Relaxed structures from a DFT study of interstitial H near the interface of HfO2/SiO2 on Si(001)

They can include metastable forms and reference structures, such as a clean host or a free molecule. Learned potentials proposed many of the starting structures, and made any amorphous part.

A periodic cell (H5Hf33O130Si122, charge +1), relaxed in r2SCAN:
290
Lattice="10.8885 0 0 0 10.8885 0 1.0762 -0.3654 37.9438" pbc="T T T"
O 2.91 2.706 0.077
O 8.345 8.117 0.174
Si 4.062 3.855 0.335
Si 9.489 9.272 0.257
Si 1.632 1.732 0.428
Si 2.024 7.051 0.365
Si 4.128 9.384 0.411
Si 7.227 6.984 0.511
Si 7.54 1.801 0.586
Si 9.205 3.586 0.608
Si 0.268 8.151 1.537
Si 2.855 0.047 1.616
Si 8.515 0.019 1.717
Si 5.706 2.779 1.676
Si 3.039 5.472 1.728
Si 5.657 8.205 1.746
Si 0.136 2.777 1.849
Si 8.334 5.393 1.802
Si 4.292 1.377 2.986
Si 9.811 6.802 2.999
Si 1.552 9.532 3
Si 1.582 4.164 3.082
Si 4.368 6.809 3.13
Si 7.059 9.58 3.051
Si 9.817 1.301 3.19
Si 6.957 4.113 3.17
Si 5.655 0.031 4.391
Si 2.951 2.742 4.383
Si 8.379 2.709 4.442
Si 0.236 5.499 4.447
Si 2.936 8.193 4.388
Si 8.428 8.172 4.372
Si 5.667 5.473 4.539
Si 0.282 10.841 4.495
Si 1.628 1.376 5.794
Si 7.006 1.37 5.785
Si 4.273 4.087 5.807
Si 9.757 4.097 5.78
Si 7.08 6.843 5.808
Si 1.592 6.852 5.788
Si 4.307 9.546 5.767
Si 9.757 9.505 5.797
Si 8.383 0.002 7.117
Si 0.236 2.733 7.137
Si 5.659 2.736 7.141
Si 2.931 5.477 7.139
Si 5.683 8.195 7.142
Si 2.973 0.022 7.164
Si 8.413 5.455 7.167
Si 0.226 8.166 7.166
Si 4.336 1.385 8.527
Si 9.736 1.366 8.481
Si 1.582 4.12 8.496
Si 7.018 4.089 8.502
Si 4.314 6.814 8.498
Si 9.764 6.814 8.54
Si 1.589 9.534 8.504
Si 7.048 9.553 8.508
Si 11.075 -0.016 9.836
Si 2.975 2.789 9.84
Si 5.713 0.03 9.873
Si 8.365 2.712 9.856
Si 11.116 5.448 9.888
Si 5.667 5.451 9.868
Si 2.968 8.185 9.862
Si 8.386 8.183 9.882
Si 1.581 1.386 11.078
Si 9.7 4.091 11.199
Si 1.601 6.825 11.224
Si 7.007 6.823 11.229
Si 4.37 9.542 11.202
Si 7.044 1.364 11.293
Si 4.335 4.109 11.279
Si 9.723 9.542 11.274
Si 2.985 0.092 12.41
Si 11.076 2.661 12.435
Si 2.98 5.518 12.61
Si 8.357 5.469 12.581
Si 5.695 8.188 12.636
Si 11.126 8.178 12.587
Si 8.344 -0.034 12.703
Si 5.693 2.732 12.664
Si 1.541 4.045 13.715
Si 1.684 9.613 13.753
Si 4.295 1.316 13.942
Si 9.801 1.331 13.931
Si 9.748 6.821 13.944
Si 7.029 4.128 14.031
Si 4.266 6.925 14.051
Si 7.013 9.489 14.163
Si 2.634 2.52 15.069
Si 10.954 5.187 15.083
Si 0.571 0.189 15.17
Si 8.744 2.977 15.189
Si 3.29 8.775 15.23
Si 5.862 5.771 15.312
Si 5.105 10.404 15.255
Si 8.247 7.853 15.465
O 1.582 1.393 15.625
O 9.861 4.087 15.694
O 7.069 6.769 15.779
H 0.859 5.812 16.164
O 3.06 3.348 16.405
O 8.18 2.198 16.513
O 11.203 10.247 16.568
H 5.381 -0.053 16.656
O 5.113 5.411 16.717
O 2.494 8.644 16.695
O 8.912 8.115 16.957
Si 1.286 9.357 17.535
Si 2.588 3.394 17.949
O 6.467 3.551 17.903
Si 7.855 2.724 18.005
O 10.024 5.921 17.983
O 1.062 3.983 18.079
Si 5.305 4.653 18.118
Si 9.786 7.512 18.191
O 11.226 8.249 18.238
O 9.215 3.481 18.513
O 2.68 1.907 18.557
O 3.819 4.222 18.641
Si 10.494 4.504 18.634
O 1.966 10.261 18.697
O 7.453 1.503 18.96
O 5.937 5.582 19.292
Si 2.064 0.771 19.504
O 9.003 7.742 19.629
O 11.45 1.294 19.873
O 6.666 10.076 19.974
Si 7.532 0.551 20.243
O 10.717 4.761 20.21
O 9.125 0.26 20.446
Si 6.366 5.189 20.801
O 2.925 0.598 20.861
Si 10.392 1.043 21.039
O 7.813 4.543 21.094
Si 9.185 7.995 21.22
Hf 5.987 8.8 21.286
O 5.267 4.153 21.434
O 6.353 6.66 21.513
O 7.067 1.221 21.633
O 10.339 8.969 21.602
O 3.239 5.764 21.663
Hf 9.708 4.475 21.806
O 10.025 2.424 21.892
O 4.138 8.239 21.908
O 7.834 8.564 22.044
O 9.316 6.588 22.084
O 1.535 7.707 22.146
O 2.819 3.155 22.161
Si 3.87 4.367 22.183
O 11.062 0.298 22.321
Si 2.996 7.189 22.369
O 5.391 10.274 22.558
Hf 3.119 1.044 22.765
O 11.273 4.826 23.141
Hf 0.682 9.246 23.116
Hf 7.561 6.633 23.316
O 2.576 9.968 23.286
Hf 6.559 0.857 23.508
O 4.878 1.959 23.561
O 1.577 1.827 23.744
O 3.825 4.594 23.847
O 6.449 5.006 23.821
Hf 10.42 1.553 23.931
O 8.391 1.989 23.999
O 8.841 4.871 23.951
O 3.324 7.201 24.047
O 5.864 7.609 24.047
Hf 4.43 9.191 24.102
Hf 1.826 3.841 24.162
Hf 10.412 6.044 24.715
O 11.445 7.84 24.656
O 10.616 10.617 24.72
O 8.706 7.457 24.779
O 6.207 10.15 24.871
Hf 7.49 3.612 24.998
Hf 5.018 5.926 24.977
O 3.704 0.348 25.061
O 10.973 3.083 25.251
O 6.554 1.676 25.532
O 1.356 5.489 25.464
Hf 4.516 2.216 25.689
O 2.691 3.027 25.902
O 5.572 4.019 25.939
Hf 2.14 7.325 25.996
O 3.696 8.78 26.014
O 6.677 6.284 26.327
O 3.743 6.026 26.511
O 8.592 9.77 26.508
O 9.765 6 26.599
Hf 6.818 -0.238 26.72
O 1.434 0.787 26.849
Hf 8.279 7.589 26.763
Hf 10.512 10.428 26.767
O 7.972 3.763 26.903
O 1.263 9.13 26.858
Hf 3.006 10.486 26.879
O 9.904 1.459 27.024
Hf 0.916 2.728 27.133
O 4.647 0.936 27.356
O 6.464 8.837 27.536
Hf 6.481 4.929 27.879
O 9.957 7.946 28.009
O 1.924 6.911 28.065
O 7.236 1.136 28.176
O 10.361 3.917 28.211
Hf 8.845 2.503 28.34
O 2.203 3.81 28.323
O 4.872 3.689 28.465
Hf 3.36 5.484 28.488
O 8.005 6.167 28.552
Hf 9.94 5.87 28.725
O 2.753 9.72 28.85
O 5.204 6.41 28.85
O 10.596 10.338 28.864
Hf 11.703 8.517 28.959
Hf 5.556 1.876 29.158
O 0.902 1.872 29.355
O 7.264 3.47 29.402
Hf 5.741 8.357 29.364
O 5.362 10.5 29.642
O 3.707 1.524 29.943
O 11.054 6.942 30.108
Hf 2.324 2.986 30.188
O 9.243 1.885 30.259
O 7.378 8.27 30.321
O 2.911 5.109 30.391
Hf 3.559 10.358 30.507
Hf 10.878 0.492 30.567
O 9.488 4.675 30.78
O 4.396 8.491 30.896
O 0.925 9.379 30.872
O 5.836 2.47 31.234
Hf 7.947 3.218 31.344
O 1.912 0.867 31.619
O 1.031 3.715 31.643
Si 7.722 8.455 31.885
Si 10.549 4.516 31.98
O 3.479 3.39 32.112
Hf 11.162 7.889 32.127
O 2.381 7.218 32.245
O 9.177 7.889 32.154
O 9.867 0.13 32.276
O 7.021 4.789 32.262
O 7.451 9.989 32.299
Si 4.766 2.529 32.432
Hf 2.466 5.201 32.45
O 11.213 5.831 32.631
O 7.784 1.738 32.655
O 6.544 7.602 32.7
O 3.168 9.835 32.7
Si 8.398 0.273 32.926
O 4.222 1.103 32.937
Si 2.691 0.459 33.003
O 4.747 5.976 32.97
Hf 4.031 7.963 32.955
O 9.768 3.584 33.087
Si 6.388 5.999 33.111
H 6.345 3.619 33.707
O 5.445 3.259 33.868
O 11.189 8.73 33.92
O 1.889 0.774 34.331
O 2.446 5.205 34.412
O 8.259 0.074 34.549
O 7.16 5.887 34.544
Si 9.964 3.45 34.748
O 3.394 7.633 34.807
O 11.486 2.882 35.092
O 9.253 7.487 35.235
O 3.477 2.533 35.29
O 8.74 2.535 35.257
O 9.614 4.928 35.281
Si 2.435 6.458 35.44
Si 10.756 8.151 35.358
O 6.187 1.538 35.536
Si 1.923 1.947 35.457
Si 5.069 2.717 35.52
Si 8.482 6.091 35.5
Si 7.823 1.228 35.586
O 11.81 6.974 35.708
O 5.462 3.804 36.642
O 10.824 9.231 36.597
O 1.885 1.27 36.917
O 2.872 5.894 36.898
O 7.866 6.006 36.994
O 8.169 0.783 37.077
H 5.85 9.592 37.141
H 10.739 3.64 37.211
O 4.127 7.88 37.867

A periodic cell (H5Hf33O130Si122, charge +1), relaxed in r2SCAN:
290
Lattice="10.8885 0 0 0 10.8885 0 1.0762 -0.3654 37.9438" pbc="T T T"
O 2.871 2.711 0.106
O 8.335 8.112 0.155
Si 4.053 3.828 0.291
Si 9.486 9.262 0.251
Si 1.614 1.714 0.43
Si 2.017 7.039 0.357
Si 4.113 9.377 0.412
Si 7.215 6.983 0.495
Si 7.521 1.793 0.626
Si 9.189 3.571 0.637
Si 0.259 8.138 1.533
Si 2.842 0.036 1.619
Si 8.507 -0.002 1.72
Si 5.678 2.772 1.683
Si 3.043 5.455 1.703
Si 5.645 8.196 1.741
Si 8.313 5.392 1.8
Si 0.126 2.757 1.858
Si 4.275 1.364 2.992
Si 9.798 6.796 2.997
Si 1.538 9.521 3
Si 1.579 4.158 3.07
Si 4.355 6.795 3.12
Si 7.045 9.566 3.052
Si 9.799 1.29 3.196
Si 6.938 4.108 3.169
Si 5.642 0.02 4.392
Si 2.936 2.735 4.383
Si 8.362 2.703 4.442
Si 0.227 5.488 4.438
Si 2.924 8.18 4.383
Si 8.416 8.162 4.373
Si 5.651 5.468 4.54
Si 0.269 10.83 4.496
Si 1.615 1.368 5.793
Si 6.993 1.361 5.786
Si 4.26 4.078 5.806
Si 9.747 4.089 5.776
Si 1.579 6.842 5.784
Si 7.068 6.834 5.809
Si 4.294 9.534 5.766
Si 9.744 9.495 5.799
Si 8.372 -0.005 7.118
Si 0.223 2.725 7.136
Si 5.646 2.728 7.141
Si 2.918 5.469 7.139
Si 5.672 8.187 7.143
Si 2.962 0.013 7.162
Si 8.403 5.446 7.165
Si 0.216 8.156 7.165
Si 4.324 1.377 8.526
Si 9.725 1.359 8.481
Si 1.57 4.113 8.497
Si 7.008 4.081 8.501
Si 4.303 6.806 8.497
Si 9.753 6.805 8.54
Si 1.579 9.526 8.502
Si 7.036 9.545 8.509
Si 11.065 -0.023 9.834
Si 2.964 2.782 9.84
Si 5.702 0.024 9.873
Si 8.355 2.705 9.856
Si 5.658 5.444 9.867
Si 11.106 5.441 9.889
Si 2.959 8.178 9.861
Si 8.377 8.175 9.882
Si 1.571 1.378 11.078
Si 9.69 4.083 11.2
Si 1.592 6.819 11.223
Si 6.997 6.816 11.229
Si 4.361 9.536 11.202
Si 7.034 1.357 11.293
Si 4.325 4.102 11.278
Si 9.714 9.535 11.273
Si 2.975 0.085 12.41
Si 11.067 2.654 12.435
Si 2.972 5.513 12.609
Si 8.347 5.462 12.582
Si 5.686 8.183 12.636
Si 11.117 8.173 12.587
Si 8.336 -0.04 12.703
Si 5.685 2.727 12.665
Si 1.534 4.04 13.713
Si 1.675 9.608 13.755
Si 4.287 1.311 13.941
Si 9.793 1.325 13.933
Si 9.74 6.816 13.942
Si 7.02 4.122 14.035
Si 4.258 6.92 14.051
Si 7.006 9.483 14.163
Si 2.628 2.518 15.07
Si 10.947 5.182 15.081
Si 0.564 0.185 15.172
Si 8.737 2.97 15.192
Si 3.283 8.771 15.231
Si 5.854 5.768 15.314
Si 5.099 10.399 15.254
Si 8.243 7.848 15.466
O 1.574 1.391 15.621
O 9.854 4.083 15.689
O 7.064 6.764 15.774
H 0.854 5.809 16.16
O 3.056 3.346 16.402
O 8.18 2.191 16.518
O 11.2 10.246 16.571
H 5.376 -0.056 16.654
O 5.103 5.417 16.719
O 2.49 8.645 16.696
O 8.91 8.11 16.954
Si 1.284 9.358 17.541
Si 2.588 3.392 17.95
O 6.472 3.563 17.887
Si 7.854 2.728 18.007
O 10.024 5.92 17.979
O 1.063 3.982 18.077
Si 5.305 4.657 18.119
Si 9.784 7.51 18.192
O 11.223 8.247 18.237
O 9.217 3.481 18.51
O 2.682 1.903 18.552
O 3.821 4.219 18.639
Si 10.496 4.504 18.636
O 1.964 10.262 18.7
O 7.438 1.517 18.968
O 5.938 5.585 19.291
Si 2.067 0.773 19.509
O 8.999 7.741 19.627
O 0.567 1.301 19.874
O 6.667 10.084 19.975
Si 7.532 0.558 20.247
O 10.72 4.766 20.209
O 9.128 0.271 20.43
Si 6.373 5.198 20.802
O 2.93 0.603 20.863
Si 10.391 1.051 21.037
O 7.82 4.551 21.087
Si 9.19 8.002 21.218
Hf 5.992 8.81 21.294
O 5.275 4.162 21.436
O 6.362 6.669 21.51
O 7.078 1.222 21.642
O 10.35 8.974 21.585
O 3.247 5.772 21.661
Hf 9.712 4.482 21.81
O 10.026 2.432 21.889
O 4.141 8.248 21.899
O 7.844 8.575 22.044
O 9.321 6.596 22.083
O 1.54 7.712 22.144
O 2.832 3.162 22.163
Si 3.879 4.377 22.185
O 11.054 0.302 22.319
Si 3.003 7.197 22.366
O 5.394 10.286 22.565
Hf 3.131 1.052 22.77
O 11.28 4.833 23.139
Hf 0.685 9.253 23.11
Hf 7.568 6.643 23.318
O 2.578 9.975 23.282
Hf 6.569 0.863 23.52
O 4.889 1.969 23.568
O 1.581 1.833 23.735
O 3.832 4.608 23.847
O 6.456 5.016 23.824
Hf 10.425 1.562 23.931
O 8.847 4.879 23.948
O 8.398 2.001 24.001
O 3.33 7.214 24.045
O 5.869 7.621 24.042
Hf 4.431 9.202 24.107
Hf 1.833 3.847 24.161
Hf 10.417 6.052 24.714
O 11.449 7.848 24.651
O 10.622 10.624 24.716
O 8.712 7.467 24.777
O 6.207 10.16 24.883
Hf 7.497 3.622 25.005
Hf 5.025 5.937 24.978
O 3.705 0.355 25.056
O 10.983 3.09 25.249
O 6.567 1.686 25.537
O 1.362 5.498 25.461
Hf 4.527 2.219 25.695
O 2.702 3.031 25.895
O 5.577 4.028 25.942
Hf 2.143 7.335 25.993
O 3.703 8.789 26.017
O 6.682 6.295 26.328
O 3.746 6.039 26.508
O 8.594 9.785 26.506
O 9.769 6.01 26.596
Hf 6.814 -0.228 26.736
O 1.442 0.795 26.845
Hf 8.281 7.605 26.763
Hf 10.515 10.438 26.761
O 7.98 3.776 26.906
O 1.269 9.138 26.855
Hf 3.012 10.493 26.884
O 9.912 1.468 27.025
Hf 0.927 2.737 27.134
O 4.67 0.925 27.349
O 6.488 8.84 27.557
Hf 6.487 4.938 27.883
O 9.961 7.959 28.004
O 1.92 6.917 28.061
O 7.247 1.146 28.182
O 10.372 3.929 28.204
O 2.221 3.816 28.312
Hf 8.858 2.509 28.352
O 4.879 3.698 28.474
Hf 3.364 5.497 28.483
O 8.008 6.187 28.556
Hf 9.942 5.878 28.717
O 5.21 6.417 28.854
O 2.759 9.728 28.852
O 10.609 10.347 28.855
Hf 11.709 8.525 28.956
Hf 5.571 1.887 29.177
O 0.915 1.89 29.344
O 7.271 3.478 29.394
Hf 5.767 8.356 29.387
O 5.384 10.499 29.653
O 3.71 1.518 29.9
O 11.042 6.953 30.109
Hf 2.353 2.993 30.182
O 9.25 1.886 30.261
O 2.881 5.134 30.377
O 7.381 8.294 30.389
Hf 10.892 0.51 30.546
Hf 3.577 10.369 30.506
O 9.512 4.649 30.771
O 4.399 8.489 30.894
O 0.922 9.376 30.868
O 5.85 2.474 31.244
Hf 7.898 3.255 31.35
O 1.928 0.868 31.601
O 1.055 3.694 31.66
Si 10.58 4.512 31.955
Si 7.712 8.445 31.959
O 3.515 3.403 32.058
O 7.06 4.926 32.085
Hf 11.161 7.884 32.115
O 2.385 7.222 32.25
O 9.168 7.871 32.214
O 9.902 0.116 32.263
Hf 2.518 5.197 32.445
O 7.471 9.981 32.413
Si 4.822 2.594 32.507
O 11.222 5.827 32.622
O 7.839 1.759 32.667
O 3.188 9.846 32.704
O 6.501 7.609 32.757
Si 8.448 0.297 32.911
O 4.229 1.13 32.911
Hf 4.04 7.971 32.948
Si 2.718 0.481 32.986
O 4.722 5.957 32.95
O 9.802 3.601 33.117
Si 6.37 5.959 33.082
O 5.435 3.291 33.859
O 11.21 8.742 33.915
O 1.89 0.785 34.31
O 2.405 5.191 34.416
O 7.201 5.851 34.497
O 8.414 0.183 34.567
Si 10.063 3.542 34.726
O 3.398 7.615 34.806
O 11.468 2.849 35.134
O 9.255 7.524 35.224
O 3.456 2.542 35.343
O 9.624 4.953 35.332
Si 10.774 8.172 35.348
O 8.626 2.7 35.36
Si 5.076 2.773 35.371
Si 2.427 6.452 35.43
O 6.143 1.496 35.498
Si 1.949 1.915 35.471
Si 8.471 6.143 35.472
Si 7.724 1.172 35.599
O 11.804 6.981 35.715
H 8.223 3.382 35.931
O 5.502 3.741 36.612
O 10.824 9.242 36.597
O 1.864 1.226 36.923
O 2.859 5.884 36.892
O 7.856 6.01 36.965
O 8.149 0.828 37.081
H 5.838 9.591 37.144
H 10.695 3.598 37.221
O 4.115 7.875 37.862

A periodic cell (H5Hf33O130Si122, charge +1), relaxed in r2SCAN:
290
Lattice="10.8885 0 0 0 10.8885 0 1.0762 -0.3654 37.9438" pbc="T T T"
O 2.901 2.747 0.053
O 8.338 8.098 0.145
Si 4.064 3.886 0.249
Si 9.473 9.271 0.244
Si 1.639 1.754 0.397
Si 2.014 7.059 0.359
Si 4.122 9.387 0.389
Si 7.533 1.809 0.553
Si 9.21 3.591 0.587
Si 7.232 6.979 0.555
Si 0.262 8.166 1.525
Si 2.858 0.064 1.587
Si 5.7 2.804 1.626
Si 8.505 0.028 1.695
Si 3.049 5.479 1.698
Si 5.646 8.217 1.743
Si 0.141 2.783 1.829
Si 8.351 5.385 1.814
Si 4.297 1.396 2.952
Si 9.819 6.814 2.996
Si 1.554 9.55 2.979
Si 7.06 9.59 3.04
Si 1.589 4.172 3.058
Si 4.362 6.812 3.118
Si 9.816 1.307 3.167
Si 6.946 4.111 3.153
Si 5.652 0.047 4.37
Si 2.954 2.749 4.361
Si 8.376 2.712 4.423
Si 0.246 5.505 4.433
Si 2.932 8.203 4.37
Si 8.427 8.181 4.362
Si 0.281 -0.037 4.477
Si 5.666 5.479 4.526
Si 4.307 9.557 5.748
Si 1.63 1.385 5.776
Si 7.007 1.375 5.772
Si 4.273 4.092 5.792
Si 9.757 4.103 5.76
Si 7.079 6.849 5.795
Si 1.594 6.861 5.776
Si 9.759 9.514 5.785
Si 2.972 0.029 7.148
Si 8.384 0.008 7.106
Si 0.235 2.74 7.121
Si 5.66 2.741 7.128
Si 2.933 5.483 7.127
Si 5.682 8.204 7.127
Si 8.415 5.46 7.152
Si 0.227 8.172 7.155
Si 4.336 1.39 8.514
Si 9.738 1.373 8.469
Si 1.582 4.127 8.484
Si 7.02 4.094 8.49
Si 4.316 6.821 8.485
Si 9.764 6.819 8.528
Si 1.591 9.541 8.492
Si 7.048 9.558 8.496
Si 11.076 -0.011 9.824
Si 8.366 2.717 9.845
Si 2.975 2.794 9.829
Si 5.713 0.035 9.862
Si 5.669 5.457 9.856
Si 11.116 5.453 9.878
Si 2.969 8.19 9.851
Si 8.386 8.186 9.872
Si 1.582 1.39 11.069
Si 9.701 4.095 11.191
Si 1.602 6.83 11.213
Si 7.008 6.826 11.221
Si 4.372 9.546 11.193
Si 7.045 1.368 11.282
Si 4.336 4.114 11.268
Si 9.724 9.546 11.263
Si 2.985 0.095 12.4
Si 11.077 2.665 12.428
Si 2.981 5.522 12.601
Si 8.358 5.471 12.575
Si 5.697 8.191 12.629
Si 11.126 8.181 12.578
Si 8.345 -0.031 12.694
Si 5.694 2.737 12.655
Si 1.544 4.049 13.709
Si 1.685 9.616 13.745
Si 4.296 1.32 13.933
Si 9.802 1.333 13.925
Si 9.75 6.824 13.937
Si 7.03 4.129 14.028
Si 4.269 6.927 14.045
Si 7.016 9.491 14.156
Si 2.636 2.523 15.064
Si 10.954 5.189 15.077
Si 0.573 0.19 15.164
Si 8.745 2.975 15.188
Si 3.292 8.778 15.223
Si 5.108 10.407 15.245
Si 5.863 5.772 15.309
Si 8.252 7.854 15.462
O 1.583 1.395 15.615
O 9.862 4.088 15.686
O 7.072 6.772 15.769
H 0.859 5.814 16.158
O 3.063 3.346 16.402
O 8.187 2.194 16.514
H 5.384 -0.048 16.646
O 11.208 10.249 16.562
O 5.118 5.415 16.716
O 2.497 8.649 16.687
O 8.916 8.111 16.953
Si 1.291 9.361 17.532
Si 2.593 3.393 17.948
O 6.473 3.551 17.89
Si 7.86 2.724 18.006
O 10.032 5.921 17.982
O 1.067 3.983 18.076
Si 5.312 4.653 18.116
Si 9.792 7.512 18.19
O 11.23 8.251 18.231
O 9.22 3.482 18.508
O 2.685 1.907 18.557
O 3.826 4.222 18.636
Si 10.501 4.503 18.635
O 1.972 10.263 18.692
O 7.453 1.51 18.97
O 5.947 5.577 19.291
Si 2.071 0.77 19.508
O 9.01 7.742 19.628
O 0.569 1.29 19.876
O 6.668 10.078 19.98
O 10.724 4.758 20.211
Si 7.535 0.552 20.251
O 9.131 0.26 20.442
Si 6.377 5.188 20.803
O 2.933 0.596 20.863
Si 10.397 1.04 21.041
O 7.823 4.54 21.092
Si 9.194 7.993 21.221
Hf 5.995 8.8 21.296
O 5.277 4.153 21.436
O 6.365 6.659 21.513
O 7.077 1.215 21.646
O 10.352 8.964 21.599
O 3.248 5.763 21.664
Hf 9.717 4.472 21.811
O 10.032 2.421 21.893
O 4.146 8.238 21.905
O 7.846 8.564 22.046
O 9.323 6.585 22.083
O 2.836 3.151 22.165
Si 3.881 4.367 22.186
O 1.544 7.703 22.151
O 11.063 0.292 22.323
Si 3.006 7.187 22.372
O 5.401 10.271 22.573
Hf 3.134 1.041 22.77
O 11.284 4.82 23.144
Hf 0.691 9.243 23.119
Hf 7.571 6.631 23.32
O 2.585 9.966 23.288
Hf 6.572 0.85 23.526
O 4.891 1.952 23.577
O 1.587 1.821 23.739
O 3.835 4.597 23.849
O 6.46 5.004 23.826
Hf 10.43 1.55 23.933
O 8.402 1.987 24.005
O 8.851 4.867 23.952
O 5.872 7.608 24.047
O 3.333 7.203 24.051
Hf 4.437 9.19 24.114
Hf 1.839 3.834 24.166
Hf 10.421 6.04 24.719
O 11.454 7.837 24.66
O 10.628 10.614 24.724
O 8.715 7.454 24.781
O 6.209 10.146 24.895
Hf 7.501 3.608 25.006
Hf 5.027 5.923 24.981
O 3.708 0.34 25.071
O 10.986 3.075 25.253
O 6.571 1.672 25.544
O 1.365 5.484 25.466
Hf 4.531 2.202 25.707
O 2.706 3.018 25.901
O 5.582 4.014 25.941
Hf 2.146 7.32 26.001
O 3.707 8.772 26.026
O 6.681 6.283 26.332
O 3.748 6.021 26.513
O 8.599 9.772 26.513
O 9.774 5.998 26.601
Hf 6.819 -0.24 26.747
Hf 8.286 7.588 26.769
Hf 10.518 10.428 26.771
O 1.447 0.778 26.856
O 7.982 3.758 26.911
O 1.272 9.124 26.87
Hf 3.018 10.477 26.894
O 9.914 1.456 27.037
Hf 0.926 2.718 27.136
O 4.678 0.907 27.362
O 6.501 8.827 27.577
Hf 6.491 4.921 27.879
O 9.96 7.942 28.019
O 1.921 6.897 28.068
O 7.252 1.137 28.192
O 10.378 3.914 28.202
O 2.221 3.788 28.322
Hf 8.862 2.503 28.364
O 4.885 3.678 28.462
Hf 3.358 5.47 28.485
O 8.009 6.166 28.547
Hf 9.941 5.858 28.73
O 5.198 6.395 28.856
O 2.776 9.704 28.868
O 10.605 10.332 28.868
Hf 0.822 8.512 28.962
Hf 5.579 1.888 29.186
O 0.902 1.862 29.354
O 7.276 3.465 29.411
Hf 5.746 8.324 29.389
O 5.397 10.479 29.672
O 3.717 1.505 29.909
O 11.05 6.937 30.114
Hf 2.336 2.96 30.19
O 9.252 1.882 30.279
O 2.89 5.111 30.387
O 7.323 8.127 30.422
Hf 3.594 10.364 30.515
Hf 10.878 0.482 30.573
O 9.498 4.655 30.74
O 4.408 8.471 30.928
O 0.912 9.362 30.877
O 5.827 2.535 31.243
Hf 7.921 3.2 31.378
O 1.919 0.861 31.604
O 1.025 3.685 31.638
Si 10.543 4.493 31.946
Si 7.703 8.37 31.965
O 3.464 3.373 32.089
Hf 11.147 7.863 32.109
O 7.148 4.909 32.209
O 9.165 7.819 32.212
O 9.849 0.066 32.264
O 2.351 7.206 32.257
O 7.434 9.912 32.335
Hf 2.454 5.165 32.44
Si 4.802 2.596 32.51
O 7.772 1.672 32.616
O 11.2 5.8 32.622
O 3.168 9.839 32.709
Si 8.383 0.218 32.919
O 4.238 1.111 32.888
O 4.689 5.938 32.918
O 6.559 7.54 32.873
Si 2.716 0.483 32.989
Hf 3.978 7.974 32.957
O 9.748 3.556 33.052
Si 6.3 5.92 33.055
O 5.422 3.312 33.849
O 11.176 8.723 33.91
O 1.897 0.773 34.314
O 2.42 5.188 34.412
O 8.244 0.058 34.547
Si 9.961 3.398 34.703
O 7.002 5.765 34.706
O 3.38 7.603 34.819
O 11.477 2.864 35.069
O 8.734 2.522 35.242
O 9.611 4.898 35.232
O 9.221 7.47 35.214
O 3.458 2.54 35.314
Si 10.749 8.154 35.34
Si 1.932 1.943 35.444
Si 5.079 2.77 35.367
H 6.426 5.325 35.374
Si 2.403 6.436 35.437
O 6.166 1.553 35.534
Si 7.785 1.229 35.561
Si 8.565 6.062 35.573
O 11.773 6.955 35.703
O 5.456 3.861 36.546
O 10.793 9.224 36.579
O 1.865 1.264 36.908
O 2.839 5.889 36.901
O 7.881 5.959 37.019
O 8.157 0.785 37.054
H 5.854 9.581 37.118
H 10.743 3.674 37.198
O 4.129 7.874 37.844
